Computed values

Formula & Space group & Theory & Result \\
\hline
cubic Zr6NbN8 & Fm-3m & r2SCAN & Allen-Dynes logarithmic average frequency ω_ln calculated with the r2SCAN functional 29.0 meV; r2SCAN London penetration depth λ_L in the clean limit 55 nm; clean-limit coherence length (r2SCAN) 35 nm; superconducting gap variation over the Fermi surface (r2SCAN) 24 %; r2SCAN product λ⟨ω²⟩ of EPC constant and mean square phonon frequency 1220 meV² \\
hexagonal BaCa2Bi3 & P-62m & r2SCAN & Allen-Dynes logarithmic average frequency ω_ln calculated with the r2SCAN functional 8.8 meV; r2SCAN product λ⟨ω²⟩ of EPC constant and mean square phonon frequency 30 meV² \\